Calculated properties

Within HSE06, a regular O atom (as a self-trapping site) near the interface of amorphous HfO2 on amorphous In3GaZn2O8 (at a depth of 6.2 Å in amorphous HfO2 from interface 2, 2-fold coordinated by Hf) (remark: one site in one model; a metastable level; the glass itself may hold the carrier; this method missed its lab check) is found to have a transition level above valence band of amorphous In3GaZn2O8 (+1/0) of 0.80 eV, a transition level below conduction band of amorphous In3GaZn2O8 (+1/0) of 1.47 eV, a transition level above valence band of amorphous HfO2 (+1/0) of 0.70 eV and a transition level below conduction band of amorphous HfO2 (+1/0) of 4.85 eV.
Within HISS, a-Al2O3/a-In3GaZn2O8 interface with a nearby oxygen vacancy (at a depth of 6.7 Å in amorphous In3GaZn2O8 from interface 2, 4-fold coordinated by In) (remark: one site in one model; one charge is only metastable; the glass itself may hold the carrier; the defect moves or rebonds away from this site; not converged with the cell's size; a lower structure may be missing; the same calculation in HSE06 missed its lab check) is found to have a transition level above valence band of amorphous In3GaZn2O8 (+2/0) of 3.55 eV.